Crystal  Symmetry  Case  Method  Remark  Result
monoclinic Au6AgSn5  Pm, #6  neutral vacancy on the tin sublattice (site 1 of 5), calculated in a cell of 24 atoms  LDA  -  density of states within about 0.4 eV of the Fermi energy 0.368 states/eV per atom
trigonal Rb2OsF6  P-3m1, #164  neutral vacancy on the rubidium sublattice, 27-atom simulation cell, with respect to the elemental phases  MS-B86bl  doubtful: it includes the strain energy of another functional's geometry  E_form 2.73 eV
tetragonal NiAg2Al4  I4mm, #107  (100)-oriented surface, d_slab = 7.1 Å  HSE06  -  calculated electronic band gap 0.00 eV
tetragonal Fe7Co5Ni2  P4/mmm, #123  platinum replacing iron (site 4 of 4), x_Pt = 14.3%  r²SCAN  doubtful  lattice parameter along the a axis 2.851 Å; unit-cell edge length c 20.05 Å; average distance from the dopant site to its 14 nearest neighbors 2.735 Å
rhombohedral barium bismuthate  R-3, #148  (11-20)-oriented surface, d_slab = 6.2 Å  PBEsol  -  ionization potential (IP) 5.29 eV
monoclinic ordered ZnSe0.2Te0.8  Cm, #8  -  PBEsol  -  electron effective mass 0.09 m_e
monoclinic CaLaAgTe3  P2_1/m, #11  (010)-oriented surface, d_slab = 4.3 Å  PBEsol  -  electron affinity χ 3.76 eV
RuCuAl2  Fm-3m  (110) surface, 4.2 Å film  r2SCAN+SOC  -  density of states within about 0.2 eV of the Fermi energy 0.481 states/eV per atom
tetragonal NbW2CrN2  P4mm, #99  -  PBEsol+DMFT  -  largest paramagnetic-state d-shell local moment at long times 1.633 μB; largest instantaneous d-electron local moment 2.373 μB
double perovskite MgLa2GeO6  -  hafnium replacing magnesium, 1 out of 4  PBEsol+SOC  doubtful: the moment doesn't fit the electron count, so bands are partly filled on this k-mesh  cell spin magnetic moment 1.719 μB; largest local spin magnetic moment μ_spin 0.547 μB; maximum absolute m_orb over all atomic sites 0.060 μB
AgCuIn2S4  I-42m  (100) surface, 14.1 Å film  vdW-DF3-opt2  -  calculated minimum direct energy gap 0.404 eV
Pt4CuGa  C2/m  -  PBEsol  -  density of states within about 0.2 eV of the Fermi energy 0.492 states/eV per atom; VRH shear modulus G 73.99 GPa; Young's modulus E in the Hill approximation 201.5 GPa; Poisson's ratio (Voigt–Reuss–Hill average) 0.362; speed of sound (longitudinal, polycrystalline) 4.375 km s⁻¹; S-wave velocity of the polycrystalline material 2.036 km s⁻¹